Computed values

r²SCAN predicts that V$_3$Te [Pm-3n, cubic] has a field gradient Vzz (V) of -3.37 ×10²¹ V/m², a field gradient's asymmetry (V) of 0.00, a quadrupole coupling size (V) of 4.24 MHz, a highest NQR line (V) of 0.909 MHz and a field gradient Vzz (Te) of 0.00 ×10²¹ V/m². r²SCAN predicts that LaPt$_3$Sb [I4mm, tetragonal] has a resistivity times mean free path along worst axis of 18.8 ×10⁻¹⁶ Ω m². r2SCAN shifted to the HSE06 gap predicts that PbTaSbO6 [P-31c] has a refractive index at long wavelengths of 2.07, an electronic permittivity of 4.27, a refractive index at 589 nm of 2.12, a birefringence at long wavelengths of 0.049, a birefringence at 589 nm of 0.048 and a Abbe number of 25. r²SCAN predicts that Rh$_7$B$_3$ [P6$_3$mc, hexagonal] has a nearest neighbours (Rh–B) of 2.08 Å.